DFT results

[AM05] Nb2CN (P4/mmm, No. 123) (remark: doubtful: it includes the strain energy of another functional's geometry): energy relative to the composition-weighted average of NbC and NbN in their Fm-3m forms = -7.187 meV atom⁻¹